Q: What does DD-r2SCANH with spin-orbit coupling give for orthorhombic HgBaS2 (#26)?
A: The DD-r²SCANH direct–fundamental gap difference E_g,dir − E_g is 0.07 eV.

Task: estimate the DD-r2SCANH with spin-orbit coupling result for Rb2MgCdF6 (P4/mmm).
Answer: DD-r²SCANH direct–fundamental gap difference E_g,dir − E_g 0.65 eV

Q: What does DD-r2SCANH with spin-orbit coupling give for orthorhombic perovskite HfCdO3?
A: The DD-r²SCANH direct–fundamental gap difference E_g,dir − E_g is 0.00 eV.

Q: What does DD-r2SCANH with spin-orbit coupling give for MgHgZn2Se4 (I-42m)?
A: The DD-r²SCANH direct–fundamental gap difference E_g,dir − E_g is 0.00 eV.

Task: estimate the DD-r2SCANH with spin-orbit coupling result for monoclinic LuLi3O3 (#11).
Answer: DD-r²SCANH direct–fundamental gap difference E_g,dir − E_g 0.00 eV

Task: estimate the DD-r2SCANH with spin-orbit coupling result for orthorhombic PdRb2Cs2Te2Cl2 (#65).
Answer: DD-r²SCANH direct–fundamental gap difference E_g,dir − E_g 0.96 eV

Q: What does DD-r2SCANH give for hexagonal ErCsS2 (#194) (remark: 4f levels left out)?
A: The DD-r²SCANH direct–fundamental gap difference E_g,dir − E_g is 0.76 eV.

Task: estimate the DD-r2SCANH result for Nd3BeAlS7 (P63) (remark: 4f levels left out).
Answer: DD-r²SCANH direct–fundamental gap difference E_g,dir − E_g 0.19 eV

Q: What does DD-r2SCANH with spin-orbit coupling give for trigonal ZnH2O (#156)?
A: The DD-r²SCANH direct–fundamental gap difference E_g,dir − E_g is 1.78 eV.

Q: What does DD-r2SCANH give for trigonal N2OP7F35 (#156)?
A: The DD-r²SCANH direct–fundamental gap difference E_g,dir − E_g is 0.00 eV.

Q: What does DD-r2SCANH with spin-orbit coupling give for triclinic TaBi2AgTe2O10 (#2)?
A: The DD-r²SCANH direct–fundamental gap difference E_g,dir − E_g is 0.21 eV.

Task: estimate the DD-r2SCANH with spin-orbit coupling result for rhombohedral Ga2HgSe2 (#166).
Answer: DD-r²SCANH direct–fundamental gap difference E_g,dir − E_g 0.10 eV

Task: estimate the DD-r2SCANH with spin-orbit coupling result for triclinic Li4Cu(C6H4O3N)4(OH)·3H2O (#1).
Answer: DD-r²SCANH direct–fundamental gap difference E_g,dir − E_g 0.00 eV

Task: estimate the DD-r2SCANH with spin-orbit coupling result for cubic ZnS.
Answer: DD-r²SCANH direct–fundamental gap difference E_g,dir − E_g 0.00 eV

Q: What does DD-r2SCANH give for (SF6)(F2) (C2/c)?
A: The DD-r²SCANH direct–fundamental gap difference E_g,dir − E_g is 0.13 eV.

Q: What does DD-r2SCANH with spin-orbit coupling give for monoclinic W2Y3SbO12 (#3)?
A: The DD-r²SCANH direct–fundamental gap difference E_g,dir − E_g is 0.09 eV.

Q: What does DD-r2SCANH with spin-orbit coupling give for rhombohedral ordered LiTa0.5Nb0.5O3 (#146)?
A: The DD-r²SCANH direct–fundamental gap difference E_g,dir − E_g is 0.08 eV.

Q: What does DD-r2SCANH with spin-orbit coupling give for tetragonal CdCaRb2F6 (#87)?
A: The DD-r²SCANH direct–fundamental gap difference E_g,dir − E_g is 0.40 eV.

Q: What does DD-r2SCANH with spin-orbit coupling give for tetragonal ordered Hg0.25Zn0.75O (#119)?
A: The DD-r²SCANH direct–fundamental gap difference E_g,dir − E_g is 0.18 eV.

Q: What does DD-r2SCANH with spin-orbit coupling give for monoclinic ordered AgGa0.5Al0.5O2 (#7)?
A: The DD-r²SCANH direct–fundamental gap difference E_g,dir − E_g is 0.12 eV.

Q: What does DD-r2SCANH with spin-orbit coupling give for tetragonal AlMgBaLiGeN4 (#82)?
A: The DD-r²SCANH direct–fundamental gap difference E_g,dir − E_g is 0.14 eV.

Q: What does DD-r2SCANH give for orthorhombic NdCoO3 (Pnma) (remark: 4f levels left out)?
A: The DD-r²SCANH direct–fundamental gap difference E_g,dir − E_g is 0.00 eV.

Q: What does DD-r2SCANH give for trigonal SiC (#164)?
A: The DD-r²SCANH direct–fundamental gap difference E_g,dir − E_g is 1.63 eV.

Task: estimate the DD-r2SCANH with spin-orbit coupling result for cubic WO3 (#227).
Answer: DD-r²SCANH direct–fundamental gap difference E_g,dir − E_g 0.33 eV

Q: What does DD-r2SCANH with spin-orbit coupling give for Mg2CdO3 (P-3m1)?
A: The DD-r²SCANH direct–fundamental gap difference E_g,dir − E_g is 0.19 eV.

Task: estimate the DD-r2SCANH with spin-orbit coupling result for orthorhombic TlCd2O5B (#55).
Answer: DD-r²SCANH direct–fundamental gap difference E_g,dir − E_g 0.00 eV

Task: estimate the DD-r2SCANH with spin-orbit coupling result for Li7Cd5GaGe3O16 (P1).
Answer: DD-r²SCANH direct–fundamental gap difference E_g,dir − E_g 0.14 eV

Task: estimate the DD-r2SCANH with spin-orbit coupling result for trigonal Zr2LiN3 (#164).
Answer: DD-r²SCANH direct–fundamental gap difference E_g,dir − E_g 0.66 eV

Q: What does DD-r2SCANH with spin-orbit coupling give for cubic Cu3NbPo4 (#215)?
A: The DD-r²SCANH direct–fundamental gap difference E_g,dir − E_g is 0.58 eV.

Q: What does DD-r2SCANH with spin-orbit coupling give for monoclinic UZnO4 (#13)?
A: The DD-r²SCANH direct–fundamental gap difference E_g,dir − E_g is 0.07 eV.

Task: estimate the DD-r2SCANH with spin-orbit coupling result for monoclinic Al6Zn3SiP4Se8 (#3).
Answer: DD-r²SCANH direct–fundamental gap difference E_g,dir − E_g 0.00 eV

Q: What does DD-r2SCANH with spin-orbit coupling give for orthorhombic GeS (Pnma)?
A: The DD-r²SCANH direct–fundamental gap difference E_g,dir − E_g is 0.53 eV.